DFT results

When a C atom (in C8H20HfN2; bonded to 2 H, N and C; one of 4 alike) of the adsorbed product of the step O-H* + O-Hf(NEt2)3* → (O)2Hf(NEt2)2* + HNEt2 (earlier: Hf(NEt2)4 binds at O-H and loses NEt2 as HNEt2) on am-SiO2 with a surface OH concentration of 4.1 per nm² (coverage 0.69 × 10¹⁴ cm⁻²) is calculated with HSE06 ΔSCF on r2SCAN+rVV10 geometries (remark: not checked against measurements; one small patch, and a learned potential made the glass; the surface is metastable, as it has a lower form; the product may have lower forms), the core-level C 1s binding-energy shift (relative to C bonded to 2 H, N and C in gaseous Hf(NEt2)4, a mean over 8 such atoms) is -0.08 eV.
We ran r2SCAN+rVV10 on a single Pd adatom on Si(100)-(2×1), with one Cl on each dimer atom (remark: this method missed its lab check on metal adatoms; the adatom is metastable, as it's lower once it enters or rearranges the surface) and found that its E_ads (vs. isolated atom, negative = bound) is -3.930 eV.